DFT results

We ran HSE06 on Ba2BiO3I in P4/nmm and found that its calculated energy gap is 1.86 eV.
When CaFe₂Co₃ in P6/mmm, hexagonal is calculated with PBE, the calculated energy gap is 0.00 eV.
We ran HSE06 on TlLuMg₂O₅ in P6₃/mmc, hexagonal and found that its calculated energy gap is 2.25 eV.
When LuUSe₄ in Imm2, orthorhombic is calculated with r2SCAN, the calculated energy gap is 0.00 eV.